Q: What does DFT (r2SCAN) give for the CsCl-type RuAl(110) / 7 atomic planes of N-terminated rock-salt TaN(111) / CsCl-type RuAl(110) junction (listed from the bottom up, matched at 8:12:8 surface cells, strained by up to 3%, each crystal's close-packed rows turned from the last one's by 7° then 7°) (remark: an idealized interface; a layer is distorted or partly rebuilt)?
A: The net Bader charge per area of the lower RuAl is -3.4 e/nm², the net Bader charge per area of the TaN is 6.6 e/nm² and the net Bader charge per area of the upper RuAl is -3.2 e/nm².